Calculated properties

Compound & Symmetry & Method & Result \\
\hline
Hg2 Pb1 Te4 Zn1 & Pmm2 & PBEsol & density 6.964 g/cm³; mean nearest-neighbor separation 2.762 angstrom; a 4.537 angstrom; b 9.741 angstrom; c lattice constant 6.389 angstrom; ⟨d_NN⟩ (Pb site, 4-fold coordination) 3.103 angstrom \\
Ca2 O6 Ru1 Ti1 & P4/mmm & PBEsol & density 4.748 g/cm³; mean nearest-neighbor separation 2.070 angstrom; a 5.468 angstrom; c lattice constant 3.802 angstrom; ⟨d_NN⟩ (Ru site, 6-fold coordination) 1.933 angstrom \\